Calculated properties

a free-standing (001) film of 3 cation layers cut from polar orthorhombic (Pca21) Hf0.5Zr0.5O2, polar axis c, Hf and Zr in alternate planes, with 2 H2O taken up on each face and 1 × (H⁺ taken off on the positive face and H⁺ added on the negative face) per 26 Å² cell
functional: r2SCAN+rVV10
remark: not checked against measurements
average bond length of 3-fold coordinated O at the negative polar surface: 2.10 Å
Bader charge averaged over O atoms bound to 3 cations on the face with negative polarization charge: -1.31 e
mean bond distance to the cation for 1-coordinate OH on the negatively polarised face: 2.16 Å
mean net charge from Bader analysis of OH with 1 cation neighbour on the polarisation's negative face: -0.70 e
mean length of the bonds from OH to its 2 coordinating metal ions at the negative polar termination: 2.19 Å
mean Bader charge of μ_2-OH on the face at the negative end of the polarization: -0.69 e

unsupported (001) nanosheet comprising 6 cationic layers of orthorhombic Pca21-HfO<sub>2</sub>, polar axis c, with 2 × (O added as a peroxide) on each face per 26 Å² cell, faces named by its polarization as cut
functional: r2SCAN+rVV10
remark: not checked against measurements; the film left that phase as it relaxed, and what it became depends on the search
average bond length of 3-fold coordinated O at the negative polar surface: 2.04 Å
Bader charge averaged over O atoms bound to 3 cations on the face with negative polarization charge: -1.27 e
average bond length of 4-fold coordinated O at the negative polar surface: 2.23 Å
Bader charge averaged over O atoms bound to 4 cations on the face with negative polarization charge: -1.36 e
mean bond length of peroxide O bound to 1 cation (at the polarization's negative face): 2.01 Å
mean Bader charge of peroxide O bound to 1 cation (at the polarization's negative face): -0.52 e